First-principles data

- oxygen vacancy in a stack of a-HfO2 between two TiN(001) electrodes, 2.0 Å from the outermost electrode layer at interface 1, site with 2 Hf + 1 Ti nearest neighbours, areal density 8.6×10¹³ cm⁻²: HSE06 hybrid DFT (remark: one site in one model; only its sign was checked against measurements) shift of the electron barrier (positive if the effective work function rises) -0.04 eV